Within r2SCAN, ZnCu4Ti in Pmmm is found to have a compression modulus of 144 GPa.